DFT results

[r2SCAN with spin–orbit coupling] TiV2Pd9 [#123]: orbital moments (spins along c, V) = -0.004 μB, orbital moments (spins along a, V) = 0.000 μB